Simulation summary

triclinic neodymium molybdenum oxide (Nd$_{2}$Mo$_{4}$O$_{15}$) [#2] by HSE06 (remark: 4f levels left out) → computed band gap 4.52 eV
tetragonal Ti-Fe-Pt compound Ti$_{4}$FePt$_{5}$ [#123] by r2SCAN → resistivity times mean free path along worst axis 18.8 ×10⁻¹⁶ Ω m², spin polarisation of current -2 %
triclinic Mn$_{7}$Sb(PO$_{4}$)$_{12}$ [#1] by r²SCAN+U → mean Bader charge (Mn) 2.17 e, mean Bader charge (Sb) 3.33 e, mean Bader charge (P) 3.90 e, mean Bader charge (O) -1.36 e
monoclinic cesium praseodymium samarium sulfide (Cs$_{2}$PrSmS$_{4}$) [#10] by r²SCAN+rVV10 → volume 30.7 Å³/atom
orthorhombic palladium zirconium silicide (Pd$_{2}$ZrSi) [#63] by r2SCAN → bulk modulus 179 GPa
orthorhombic Pt-Cu-Zn compound PtCu$_{2}$Zn [#59] by r2SCAN → colour CIELAB (L*) 83, colour CIELAB (a*) 0.00, colour CIELAB (b*) 6, colour CIELAB (C*) 6
AuSnSe4 [C2/m] by r²SCAN+rVV10 → absorption of a small sphere in water (400 to 700 nm) 22 μm²/μm³, absorption of a small sphere in water (700 to 1350 nm) 4.9 μm²/μm³
monoclinic Zn-In-Al compound ZnInAl [#11] by r2SCAN → mean Bader basin volume (Zn) 19.9 Å³, mean Bader basin volume (In) 26.0 Å³, mean Bader basin volume (Al) 14.1 Å³